## AlB2-type ScB2 (10-11) surface, film 17.1 angstroms in thickness
GGA-PBEsol results
DOS within ~0.2 eV of EF: 0.319 states/eV per atom

## CdZn2S3 (100) surface in Imm2, film 5.8 angstroms in thickness
PET-MAD-S 1.6 (machine-learned potential) results
surface energy per unit area: 0.53 J/m²